Computed values

With r2SCAN+rVV10, we obtain for t-phase Hf$_{0.5}$Zr$_{0.5}$O$_2$ (space group P42/nmc) (on a (011) polar-phase template at -1% epitaxial strain, in its own energetically favored orientation, one Hf$_{16}$Zr$_{16}$O$_{64}$ quasirandom configuration) (remark: not checked against measurements) a calculated E$_g$ of 4.80 eV.
Calculations on w-ZnO with 4.17% In and 2.08% compensating vacancies on the cation sublattice (fully relaxed, single Zn$_{45}$In$_2$O$_{48}$ SQS) with DFT-HSE06 (remark: this method missed its lab check) yield a calculated E$_g$ (counting any defect levels) of 2.11 eV.
Calculations on polar orthorhombic (Pca21) ZrO2 with Y on 6.25% of the cation sites and F on 3.12% of the anion sites (stress-free, one quasi-random Zr30Y2O62F2 cell) with DFT-HSE06 (remark: not checked against measurements) yield a calculated E$_g$ (counting any defect levels) of 5.59 eV.
Calculations on P21/c HfO$_2$ with 6.25% of the cations replaced by Al and 6.25% by Nb (on a (001) polar-phase template at +2% epitaxial strain, in its own energetically favored orientation, one Hf$_{28}$Al$_2$Nb$_2$O$_{64}$ quasirandom configuration) with HSE06 on r2SCAN+rVV10 geometries (remark: not checked against measurements) yield a calculated E$_g$ (counting any defect levels) of 4.56 eV.